a-SiO2 with a surface OH coverage of 4.1 per nm², reaction O-H* + benzaldehyde → O-(benzaldehyde·H)*, A = 1.45 nm², P = 10 Pa
functional: transition-state theory on ωB97M-V//r2SCAN+rVV10
remark: r2SCAN+rVV10 missed its lab check on sticking probabilities; one patch of a glass that a learned potential made; the slab has a lower form
Arrhenius activation energy of the reaction from the adsorbed state (250 °C): 1.58 eV
log10 of the rate constant of the reaction from the adsorbed state in s⁻¹ (250 °C): -2.3
log10 of the reverse rate constant in s⁻¹ (250 °C): 1.9
log10 of the forward rate per site in s⁻¹, ignoring the reverse reaction (250 °C): -4.8